bond scission of adsorbed CH3CHCHC that gives CH2CHCHC* and H* on iridium (100) by harmonic transition-state theory on RPBE//rev-vdW-DF2 => log₁₀ of the forward rate constant kf (s⁻¹) at 200 °C 6.1, log₁₀ of the forward rate constant kf (s⁻¹) at 300 °C 7.2, log₁₀ of the forward rate constant kf (s⁻¹) at 400 °C 8.0, log₁₀(k_−1/s⁻¹), reverse step, per site with θ = 1 for each reacting adsorbate, T = 300 °C 6.1